Compound & Symmetry & System & Theory & Largest long-lived d-shell local moment in the paramagnetic state [μ_B] & Maximum short-time (τ = 0) d-shell moment [μ_B] \\
\hline
reidite (ZrSiO4) & - & substitutional iron impurity at the silicon site, site fraction 1/8 & PBEsol+DMFT & 3.727 & 3.852 \\
Cr2Ti2WC5 & R-3m & - & PBEsol+DMFT & 0.865 & 2.078 \\